Calculations on the recoil ejection of Ga from the surface of bare In0.5Ga0.5As(110) (kick along the outward normal to the Ga atom, which has 3 Ga-As bonds to the surface and lies 0.84 Å below the highest atom, 1.46 nm² cell at 0 K, one trajectory after a recoil of 6.373 eV) with r2SCAN molecular dynamics yield a magnetic moment within the Ga's atomic spheres (at 13.94 fs) of 0.00 μB, a magnetic moment within the Ga's atomic spheres (at 25.76 fs) of 0.00 μB, a magnetic moment within the Ga's atomic spheres (at 41.8 fs) of 0.17 μB, a magnetic moment within the Ga's atomic spheres (at 59.58 fs) of 0.00 μB, a magnetic moment within the Ga's atomic spheres (at 75.15 fs) of 0.00 μB and a magnetic moment within the Ga's atomic spheres (at 95.26 fs) of 0.00 μB.